With RPBE on rescaled r²SCAN geometries, we obtain for a freestanding NW (wire axis ∥ [10-10], D = 0.47 nm) of hexagonal Ru (P6_3/mmc) (6 atoms per unit cell) (remark: this method missed its lab check on elements' work functions) a Φ of 3.85 eV.
With RPBE//r²SCAN+rVV10, we obtain for the etch step (*Ge)(*GeH)2GeH + NH3(g) → (*Ge)(*GeH)GeH(NH2) + *GeH2 (NH3 breaking the Ge-Ge chain bond) on H/Ge(110) at a coverage of one H on every top-layer Ge atom (simulation box with 1.36 nm² in-plane area) (remark: not checked against measurements) a reactant adsorption energy (negative if bound) of 0.05 eV and an energy of reaction (infinitely separated reactants to product) of 1.76 eV.
Calculations on the surface of amorphous InGaZnO4, initially clean, on which O atoms at an areal density of 6.0 nm⁻² have each been replaced with 2 F (periodic surface cell, 1.16 nm² in area) with r²SCAN+rVV10 (remark: one patch of a glass that a learned potential made) yield an initial mean Bader charge of surface Ga later bonded to 2 added F of 1.93 e, a mean net atomic charge (Bader) after modification, surface Ga with 2 added F neighbours of 2.04 e, a pre-modification average Ga–O back-bond distance (bonds that remain unbroken) at surface Ga sites that bind 2 added F of 1.876 Å and an avg. Ga-O back bond length, modified surface, intact bonds, surface Ga with 2 added F of 1.903 Å.
With r²SCAN+rVV10, we obtain for the etch step *Hf + *OH + HF(g) + H2O(g) → *Hf-F + H2O(g) + H2O(g) (HF turning OH into H2O, with H2O as the proton's relay) on hydroxylated HfO2(-111) in the monoclinic phase, with terminal OH at 2.3 per nm², bridging OH at 2.3 per nm² and H2O at 2.3 per nm² (periodic surface cell, 1.31 nm² in area) (remark: not checked against measurements) a ΔE_co-ads of the two molecules prior to reaction (negative means binding) of -1.84 eV, a reaction energy from the separated reactants to the separated products of -0.33 eV, a lowest reaction energy found among the sites, separated reactants to separated products of -0.50 eV and a reaction energy from the separated reactants to the adsorbed products, before desorption of -2.30 eV.
With ωB97M-V/SMD//B3LYP-D4, we obtain for the aqueous-phase oxidation of SiH2(OH)-GeH3 (a model cluster for SiGe) with H2O2 at the Si-Ge bond (reactants plus 3 explicit H2O, etchant conc. 1 M, multistep oxidative route) (remark: this method missed its lab check; ωB97M-V's barriers for Ge and SiGe are far above those from measured etch rates) a contribution of the gas-phase electronic energy to Δ‡G at T = 25 °C of -29.2 kJ/mol, a ΔΔG‡_solv (continuum model, 25 °C) of 67.2 kJ/mol, a zero-point component ΔE_ZPE of the Gibbs activation energy at 25 °C of 1.0 kJ/mol, a thermal enthalpy contribution to the Gibbs free energy of activation at 25 °C of -1.0 kJ/mol and an entropy term (-TΔS) of the free energy barrier at 25 °C of 51.5 kJ/mol.
With r²SCAN+rVV10, we obtain for C on Se's site beside a vacancy of Se in the same plane in free-standing monolayer 2H-WSe2 (remark: a lower bound, as the guest's own compounds aren't counted; not checked against measurements) an E_f(q=0) under W-rich conditions with graphite as the C reference of 4.41 eV and an E_f(q=0) under Se-rich conditions with graphite as the C reference of 6.03 eV.
With ωB97M-V//ωB97X-D3(BJ), we obtain for gaseous B(OH) (name: hydroxoboron) a ΔE_relax (cation, neutral geometry → cation geometry) of -0.26 eV.
Calculations on an O atom (bonded to 1 Ga and 3 Zn; 3.15 Å from the defect) at an O vacancy (charge 0; the missing O was bonded to 1 Ga and 3 Zn; nearest metals Zn at 1.5 Å, Ga at 1.5 Å, Zn at 2.0 Å, Zn at 2.3 Å and Zn at 3.4 Å) in amorphous In-Ga-Zn-O (In:Ga:Zn = 1:3:6) with r²SCAN (remark: such values missed their lab check; a learned potential made the glass) yield a ¹⁷O quadrupole coupling constant (C_Q) of -3.15 MHz and a quadrupole asymmetry parameter η of 0.85.
With ωB97X-D3(BJ), we obtain for the product complex of the gas-phase ligand exchange Ir(acac)(CO)2 + AlCl3 → IrCl(CO)2 + Al(acac)Cl2 (singlet; acac: acetylacetonate) a length of the Ir–O bond that is cleaved in the reaction of 4.72 Å, a Mayer bond order of the Ir–O bond broken in the reaction of 0.00, a length of the Al–Cl bond that is cleaved in the reaction of 2.35 Å, a Mayer bond order of the Al–Cl bond broken in the reaction of 0.62, an Ir-Cl bond distance (bond that forms during the reaction) of 2.37 Å and a MBO(Ir–Cl) for the bond formed during the reaction of 0.52.
With optB88-vdW//rev-vdW-DF2, we obtain for Al(acac)(CH3)2* on Al/Sc-terminated Al3Sc(111) (acac: acetylacetonate) (remark: the same calculation in rev-vdW-DF2 missed its lab check) an adsorption energy, with more negative values meaning stronger binding of -1.64 eV and a formation energy w.r.t. Al(s) + CH4(g) + H2O(g) + H2(g) of 2.67 eV.
With optB88-vdW//rev-vdW-DF2, we obtain for the surface reaction cyclo[CH2CH2CH2CH2CH](ads) → cyclo[CH2CH2CH2CHCH](ads) + H(ads) on tetragonal MoSi2(112) (Si termination) (remark: the same calculation in rev-vdW-DF2 missed its lab check; the barrier may be too low, as DFT didn't follow the whole path) an activation barrier relative to the adsorbed reactant of 1.69 eV.
Calculations on adsorbed AlClF2 on Al/Ir-terminated IrAl(110) with detailed balance with unit sticking on r²SCAN+rVV10//rev-vdW-DF2 (remark: the same calculation in rev-vdW-DF2 missed its lab check on binding energies) yield a log10 of the desorption rate constant in s⁻¹ at 200 °C of -8.1, a log10 of the desorption rate constant in s⁻¹ at 300 °C of -3.6 and a log10 of the desorption rate constant in s⁻¹ at 400 °C of -0.6.
With transition-state theory on r²SCAN+rVV10, we obtain for the reaction [C2H5O]* + Hf(NMe2)4 → NMe2* + [C2H5O]Hf(NMe2)3 (Hf(NMe2)4 = tetrakis(dimethylamido)hafnium) at a full inhibitor layer of ethanol (bound by EtOH → C2H5O* + ½ H2; 5.9 per nm²) on clean Mo(110) (lateral cell area 1.54 nm², under 10 Pa of gas) (remark: not checked against measurements; an unconfirmed saddle; the separated products may be too high; with estimated vibrations) a log10(net TOF / s⁻¹) at 150 °C, without competing reactions of -22.5, a log10(net TOF / s⁻¹) at 250 °C, without competing reactions of -19.4 and a log10(net TOF / s⁻¹) at 350 °C, without competing reactions of -17.2.
With GGA-PBEsol, we obtain for perovskite SrTiO3:Sc,F (1 Sc_Ti + 1 F_O per 8 f.u.) (most favorable arrangement found, cell and ions relaxed, space group Cm (No. 8), referred to pseudo-cubic axes a ≤ b ≤ c) (remark: not checked against measurements; the cell is polar, so this may be a frozen ferroelectric's response; omits the quantum motion that keeps real SrTiO3 non-polar; includes local shifts around the defects) an ionic polarisation (point-charge model, formal valences) of 13.3 μC/cm2.
Calculations on the reaction Pt(CH3)2* → Pt(CH3)* + CH3* on Si-terminated PtSi(011) (axes b < a < c) with r²SCAN+rVV10//rev-vdW-DF2 (remark: this method puts whole depositions too far uphill; a pose with a barely broken bond is lower) yield a ΔE of reaction with adsorbates at infinite separation of -0.98 eV.
Calculations on the aqueous cleavage of the Sn-O bond of Sn(OH)3-OIn(OH)2(H2O) (a cluster model of an oxide of In, Ga, Zn or Sn, such as IGZO or ITO) by HF (3 added explicit waters, c(etchant) = 1 mol/L, via initial addition of the new group to the metal) with ωB97M-V/SMD//B3LYP-D4 (remark: this method missed its lab check; includes the metal's uptake of water; the metal may hold too few waters; forms with a further bridge, which can be much lower, were left out) yield an E_elec(RC) rel. to isolated reactants of -163.8 kJ/mol, an electronic energy of the first saddle point (Sn–F bond formation) measured from the separated reactants of -145.3 kJ/mol, an E_el(intermediate) − E_el(separated reactants) with the bond intact and a new non-H2O ligand on the metal of -201.3 kJ/mol, an E_el(TS2, Sn–O cleavage) − E_el(separated reactants) of -150.7 kJ/mol and an electronic energy change from the isolated reactants to the product complex of -153.4 kJ/mol.
With B2GP-PLYP-D3(BJ)//ωB97X-D3(BJ), we obtain for the gas-phase ion-pair formation e⁻ + ZnCl(OEt) → ZnCl⁻ + OEt⁺ (rearranged) + e⁻ (remark: not checked against measurements) a thermochemical onset at 0 K of 7.71 eV.
Calculations on the gas-phase reaction Ga(NMe2)3 → Ga(NMe2)2 + NMe2 with CCSD(T)//PBE0-D3(BJ) (remark: not checked against measurements) yield a BDE_298 of 320.3 kJ/mol.
With scalar-relativistic CCSD(T), we obtain for an isolated Ar⁰–Cu⁰ atom pair (lowest-energy state found, zero impact parameter, as a function of c.m. collision energy) (remark: not checked against measurements) an internuclear separation at closest approach for E = 1000 eV of 0.501 Å and an internuclear separation at closest approach for E = 3000 eV of 0.3332 Å.
Calculations on the reaction SiHCl3(g) → SiHCl2* + Cl* (dissociative adsorption) at two bonded surface atoms (bare Si and bare Si) on otherwise H-passivated Si(110) surface (slab model with a 1.25 nm² lateral cell) with transition-state theory on HSE06-D3(BJ)//r²SCAN+rVV10 with a CCSD(T) cluster correction (remark: r2SCAN+rVV10 missed its lab check on barriers) yield a decadic logarithm of the rate per available site in 1/s, from the gas phase over the barrier, at 1 Torr and 400 °C of 1.4, a decadic logarithm of the rate per available site in 1/s, from the gas phase over the barrier, at 1 Torr and 600 °C of 1.4, a decadic logarithm of the rate per available site in 1/s, from the gas phase over the barrier, at 1 Torr and 800 °C of 1.4, a decadic logarithm of the rate per available site in 1/s, from the gas phase over the barrier, at 1 Torr and 1000 °C of 1.4, a log10 of the rate coefficient in s⁻¹ for crossing the barrier out of the adsorbed state at 400 °C of 9.6 and a log10 of the rate coefficient in s⁻¹ for crossing the barrier out of the adsorbed state at 600 °C of 10.1.
With PBEsol on HSE06 geometries, we obtain for Al on Si's site in Si2N2O (Cmc21) (charge 0, spin 1/2, about C1 symmetry, nucleus: Si with 1 O at 1.61 Å and 3 N at 1.71 to 1.76 Å, 1.76 Å from the atom with the most spin, mean of 2 alike) (remark: the isotropic part lacks core polarization) an isotropic ²⁹Si hyperfine parameter A_iso of 16.9 MHz and an axial component b of the ²⁹Si hyperfine tensor (A∥ = a + 2b) of 0.13 MHz.
Calculations on the reaction Hf(OiPr)4 → Hf(OiPr)3* + OiPr* (with further changes of bonds; Hf(OiPr)4 = tetraisopropoxohafnium) on Cu2O(100) with 5.6 bridging OH per nm² (a model of copper's native oxide) (1.43 nm² cell) with rev-vdW-DF2//r²SCAN+rVV10 (remark: r2SCAN+rVV10 missed its lab check on barriers; a lower path may exist; crowded by its periodic images; includes a rearrangement of the surface) yield a reaction barrier from the adsorbed state of 0.81 eV.
With HSE06 on r²SCAN geometries, we obtain for germanium (space group Fd-3m) substitutionally doped with antimony to 6.8×10²⁰ atoms/cm³ (1.56 atomic percent) (non-SOC calculation, ordered array of neutral impurities, host at its undoped r2SCAN lattice constants, conduction band edge defined at L) (remark: not checked against measurements) a band velocity at the Fermi surface normalized to the undoped band's (corrected for the dopant array's band folding) of 1.01, a Bloch character of the unfolded band at the Fermi energy of 98 %, a projection of the band onto Sb atoms at the Fermi surface of 3.3 % and a percentage contribution of the replaced atom to the undoped band at the Fermi level of 1.6 %.
Calculations on the reaction Ga* + 3 F* + 3 SiH4(g) → Ga vacancy + GaH3(g) + 3 SiH3F(g) at a top Ga atom (originally bonded to 3 F and 2 O) on F-terminated β-Ga2O3(010) (11.6 F/nm²) (periodic surface cell, 1.37 nm² in area) with RPBE//r²SCAN+rVV10 (remark: r2SCAN+rVV10 missed its lab check on which materials etch; the surface is metastable, as it has a lower form) yield an overall energy of reaction per atom etched of 0.94 eV.
Calculations on a Si atom (in SiH3; bonded to 3 H, and to N of the surface) of reacted SiH4 (split into SiH3 (on N) and H (on Al)) on bare AlN(10-10) (coverage 1.08 per nm²) with HSE06 ΔSCF on r²SCAN+rVV10 geometries (remark: not checked against measurements; other products may be lower) yield a silicon 2p3/2 core-electron binding energy shift (ΔCEBE) from Si bonded to 4 H in gaseous SiH4 of -0.77 eV.
Calculations on the gas-phase reaction [GaCl2(SH)]2 → 2 GaCl2(SH) with ωB97M-V//PBE0-D3(BJ) (remark: not checked against measurements) yield a dissociation enthalpy (T = 298 K) of 119.9 kJ/mol, a reaction Gibbs free energy at 298 K and 1 bar of 60 kJ/mol, a reaction Gibbs free energy at 500 K and 1 bar of 16 kJ/mol and a reaction Gibbs free energy at 700 K and 1 bar of -27 kJ/mol.
With r²SCAN+rVV10, we obtain for a free-standing (101) film of 5 cation layers cut from tetragonal (P42/nmc) Hf0.5Zr0.5O2 (indexed on a 3.6 × 3.6 × 5.2 Å cell, Hf and Zr in alternate planes, with 1 HCl taken up on each face per 45 Å² cell) (remark: not checked against measurements) an average cation Bader charge in cation layer 1 from the surface (averaged over both surfaces) of 2.66 e, an average cation Bader charge in cation layer 2 from the surface (averaged over both surfaces) of 2.68 e and an average cation Bader charge in cation layer 3 from the surface (averaged over both surfaces) of 2.68 e.
Calculations on the reaction Ru(EtCp)* + H2 → RuH* + EtCpH on amorphous Si3N4 with 4.3 NH2 and 4.3 NH per nm², carrying the product of N-H* + Ru(EtCp)(dmpd) → N-Ru(EtCp)* + Hdmpd (1.16 nm² of surface per supercell) with r²SCAN+rVV10 (remark: not checked against measurements; a lower path may exist; its edge-sharing tetrahedra may be unusually reactive; one patch of a glass that a learned potential made; the precursor's own reaction is doubtful; the reference surface relaxed to a lower form; the slab has a lower form; the surface rearranged as it relaxed) yield an energy of the transition state with respect to the separated reactants of 0.62 eV.
Calculations on an extra Li atom in amorphous Al3O3N (charge +1, mean over cells) with PBEsol on r²SCAN geometries (remark: not checked against measurements; a learned potential made the glass) yield a barrier to diffuse 10 Å from its lowest-energy site of 2.05 eV.
Calculations on the gas-phase dissociation BEt2Cl⁻ → BEt2 + Cl⁻ with ωB97M-V//ωB97X-D3(BJ) (remark: not checked against measurements; the ion is at best metastable) yield a dissociation energy D_0 of 1.43 eV.
Calculations on beryllium-doped wurtzite ZnO (33.3% of cation sites) (fully relaxed, single Zn32Be16O48 SQS, single domain) with GGA-PBEsol (remark: not checked against measurements) yield a piezoelectric modulus e33 of 1.00 C m⁻², a piezoelectric modulus e31 of -0.52 C m⁻², a piezoelectric modulus e15 of -0.36 C m⁻² and an e31,f of -0.95 C m⁻².
With r²SCAN-D4//ωB97X-D3(BJ), we obtain for the reaction AlH2(PH3)(g) + e⁻ → AlH2⁻(g) + PH3(g) (remark: not checked against measurements) a thermochemical onset at 0 K of -0.23 eV.